Computed values

| Formula | System | Theory | Remark | Electric quadrupole coupling constant C_Q of the O-17 nucleus [MHz] |
|---|---|---|---|---|
| amorphous InGaZnO4 generated with a cooling rate of 270 K/ps | O atom (bonded to 1 In and 3 Zn at 2.05 to 2.11 Å), defect-free, melt-quenched sample 7 | LAK on r²SCAN geometries | such values missed their lab check; a learned potential made the glass | -3.70 |